LiAlSi2O6 (space group C2, no. 5) was studied in r2SCAN, where its formation energy equals -3.0 eV/atom. Measurements on LiAlSi2O6 (spodumene, C2/c) find a formation enthalpy of -3045 kJ/mol (298 K).
Within HSE06, NaLiGeO3 (space group C2/m, no. 12) is found to have a formation energy of -1.9 eV/atom.